Calculated properties

[r2SCAN meta-GGA] Ag3AuF12 (P-1, #2): states at the Fermi level per eV per atom of its element (Ag 4d) = 0.20, states at the Fermi level per eV per atom of its element (Au 5d) = 0.025, states at the Fermi level per eV per atom of its element (F 2p) = 0.042
[r2SCAN+rVV10] Ba2UMg2As4 (C2/m, #12): states at the Fermi level per eV per atom of its element (Ba 5d) = 0.063, states at the Fermi level per eV per atom of its element (U 6d) = 0.075, states at the Fermi level per eV per atom of its element (U 5f) = 1.34, states at the Fermi level per eV per atom of its element (As 4s) = 0.002, states at the Fermi level per eV per atom of its element (As 4p) = 0.067
[r2SCAN meta-GGA] Ta3Al2C (P4_132, #213): states at the Fermi level per eV per atom of its element (Ta 5d) = 0.44, states at the Fermi level per eV per atom of its element (Al 3p) = 0.086, states at the Fermi level per eV per atom of its element (C 2p) = 0.068
[r2SCAN meta-GGA] GdMo2Al4 (I4/mmm, #139): states at the Fermi level per eV per atom of its element (Gd 5d) = 0.48, states at the Fermi level per eV per atom of its element (Gd 4f) = 0.018, states at the Fermi level per eV per atom of its element (Mo 4d) = 1.06, states at the Fermi level per eV per atom of its element (Al 3p) = 0.13
[r2SCAN meta-GGA] Na2CuZnF8 (Cmmm): states at the Fermi level per eV per atom of its element (Cu 3d) = 0.77, states at the Fermi level per eV per atom of its element (Zn 3d) = 0.67, states at the Fermi level per eV per atom of its element (F 2p) = 0.40
[r2SCAN meta-GGA] Zr3Zn4Sn2 (C2/m): states at the Fermi level per eV per atom of its element (Zr 4d) = 0.45, states at the Fermi level per eV per atom of its element (Zn 3d) = 0.007, states at the Fermi level per eV per atom of its element (Sn 5s) = 0.006, states at the Fermi level per eV per atom of its element (Sn 5p) = 0.048
[r2SCAN meta-GGA] Ni3Al2 (P63/mmc): states at the Fermi level per eV per atom of its element (Ni 3d) = 0.25, states at the Fermi level per eV per atom of its element (Al 3p) = 0.11
[r2SCAN meta-GGA] Co3InGe2 (P6/mmm, #191): states at the Fermi level per eV per atom of its element (Co 3d) = 0.45, states at the Fermi level per eV per atom of its element (In 5s) = 0.039, states at the Fermi level per eV per atom of its element (In 5p) = 0.093, states at the Fermi level per eV per atom of its element (Ge 4s) = 0.013, states at the Fermi level per eV per atom of its element (Ge 4p) = 0.19
[r2SCAN meta-GGA] Fe3Co3Si2 (R3m): states at the Fermi level per eV per atom of its element (Fe 3d) = 0.14, states at the Fermi level per eV per atom of its element (Co 3d) = 0.13, states at the Fermi level per eV per atom of its element (Si 3p) = 0.17
[r2SCAN meta-GGA] Sr2Pd3In2 (C2/m, #12): states at the Fermi level per eV per atom of its element (Sr 4d) = 0.49, states at the Fermi level per eV per atom of its element (Pd 4d) = 0.22, states at the Fermi level per eV per atom of its element (In 5s) = 0.076, states at the Fermi level per eV per atom of its element (In 5p) = 0.76
[r2SCAN+rVV10] BiZr4Te3 (Pmmn): states at the Fermi level per eV per atom of its element (Bi 6s) = 0.011, states at the Fermi level per eV per atom of its element (Bi 6p) = 0.13, states at the Fermi level per eV per atom of its element (Zr 4d) = 1.00, states at the Fermi level per eV per atom of its element (Te 5s) = 0.007, states at the Fermi level per eV per atom of its element (Te 5p) = 0.098
[r2SCAN meta-GGA] CaSc2In2 (P4/mbm, #127): states at the Fermi level per eV per atom of its element (Ca 3d) = 0.25, states at the Fermi level per eV per atom of its element (Sc 3d) = 0.79, states at the Fermi level per eV per atom of its element (In 5s) = 0.035, states at the Fermi level per eV per atom of its element (In 5p) = 0.27